First-principles data

crystal & symmetry & system & theory & remark & result \\
\hline
C54 TiSi2 & Fddd & - & MS2 & - & density of states within about 0.2 eV of the Fermi energy 0.351 states/eV per atom \\
Na2ClBr & R-3m & - & BEEF-vdW & - & calculated band gap E$_g$ 4.36 eV \\
FeMn$_5$ & P$\bar{6}$2m, no. 189 & - & r²SCAN & - & a 4.255 Å; c-axis lattice parameter 3.942 Å; density 8.878 g/cm³; mean nearest-neighbor separation 2.426 Å; min. Fe–1NN distance 2.424 Å; longest center-to-vertex distance in the Fe coordination polyhedron 2.457 Å \\
HfBa$_6$O$_8$ & Fm$\bar{3}$m, no. 225 & pressurized to 1 GPa & r²SCAN & - & low-frequency dielectric constant 22.1 \\
ZnPtAgHf & I$\bar{4}$m2, no. 119 & lattice fixed to that of HfRhPtZn & HSE06 & - & density of states within about 0.2 eV of the Fermi energy 0.369 states/eV per atom; average Fermi velocity 5.477 10⁵ m/s \\
Ga$_2$MgSiN$_4$ & I$\bar{4}$2m, no. 121 & biaxial ε$_∥$ = +1.5%, (001) plane & r²SCAN & - & a 4.608 Å; c-axis lattice parameter 8.346 Å; density 4.644 g/cm³; mean nearest-neighbor separation 1.848 Å; min. Si–1NN distance 1.754 Å; longest center-to-vertex distance in the Si coordination polyhedron 1.754 Å \\
SnNi$_3$N & Pm$\bar{3}$m, no. 221 & - & HSE06 & - & density of states within about 0.4 eV of the Fermi energy 0.346 states/eV per atom \\
In3AlP3Sb & R3m & +2.25% shear strain between [0001] and [11-20] & HISS & - & calculated min. direct gap 0.566 eV; ΔE vs. the undeformed cell 1.378 meV per atom; shear component of the stress tensor 0.754 GPa \\
Ga$_3$YN$_4$ & I$\bar{4}$2m, no. 121 & - & HSE06 & - & calculated min. direct gap 3.163 eV \\
MgBa$_2$S$_3$ & P$\bar{3}$m1, no. 164 & lattice fixed to that of Sr$_2$MgS$_3$ & r²SCAN0+SOC & - & calculated band gap E$_g$ 3.43 eV \\
Mg$_3$PCl$_3$ & Pm, no. 6 & - & r²SCAN & - & E$_f$ -1.56 eV/atom \\
InZnLaSr & F$\bar{4}$3m, no. 216 & - & sX-LDA & - & mean atomic volume 29.8 Å^3/atom \\
SnPd$_2$Au & I$\bar{4}$m2, no. 119 & lattice fixed to that of AuAg$_2$Sn & r²SCAN & - & density of states within about 0.2 eV of the Fermi energy 0.499 states/eV per atom; average Fermi velocity 7.700 10⁵ m/s; Drude plasma energy ħω_p averaged over directions 6.612 eV; Drude ħω_p (ab-plane component) 6.585 eV; Drude plasma energy ħω_p along the c axis 6.665 eV; mean ρ$_0$ × λ over crystal directions 9.212 10⁻¹⁶ Ω m² \\
ZnPS$_3$ & C2/m, no. 12 & - & HSE06+D3(BJ) & - & lowest zone-centre optic mode frequency (negative when imaginary) 56.77 cm⁻¹ \\
AlScPAs & R3m, no. 160 & biaxial ε$_∥$ = +0.5%, (11$\bar{2}$0) plane & AM05 & - & calculated min. direct gap 1.452 eV \\
CuAl2-type NiTa$_2$ & - & biaxial ε$_∥$ = +1.5%, (001) plane & r²SCAN & - & lowest zone-centre optic mode frequency (negative when imaginary) 74.44 cm⁻¹ \\
Au2Pt4MnMgN2 & I4/mmm & keeping the MgMnNi4Au2N2 lattice & AM05 & - & density of states within about 0.2 eV of the Fermi energy 0.433 states/eV per atom; spin polarisation of the electronic states near the Fermi level -22.93 %; largest atomic spin magnetic moment 2.932 μB \\
NiIr$_2$La$_2$ & Immm, no. 71 & biaxial ε$_∥$ = +3%, (001) plane & PET-OMat-S (machine-learned potential) & without LO-TO splitting & highest Γ-point phonon frequency 186 cm⁻¹ \\
As1 Br4 Fr2 I1 & I4mm & - & DD-r²SCANH & - & calculated min. direct gap 4.508 eV \\
RhTi$_3$ & Fm$\bar{3}$m, no. 225 & - & vdW-DF-cx & not the ground state & mean atomic volume 15.0 Å^3/atom \\
Rh2NiAl3 & P4/mmm & - & optB88-vdW & - & E$_f$ -0.93 eV/atom \\
Sn2Ge7Si & Cm & - & HSE06 & - & mean atomic volume 24.8 Å^3/atom \\
Zr2NiP & Amm2 & - & r²SCAN & - & electrical resistivity at 300 K 63.6 μΩ-cm \\
CuSbS & Pmn2$_1$, no. 31 & - & MACE-MPA-0 (machine-learned potential) & - & G$_H$ 21.20 GPa; VRH Young's modulus 57.66 GPa; ν (Hill average) 0.360; isotropic aggregate V$_P$ 3.990 km s⁻¹; shear sound speed (polycrystalline) 1.865 km s⁻¹; Debye characteristic temperature from elastic data 231.3 K \\